Formula & System & Theory & Remark & NQCC C_Q for Ga-71 [MHz] \\
\hline
amorphous InGaZnO4 of low density (4.75 g/cm³) & Ga atom (bonded to 4 O at 1.84 to 1.92 Å), defect-free, quenched sample 5 & r2SCAN with semicore states & such values missed their lab check; a learned potential made the glass & 26.5 \\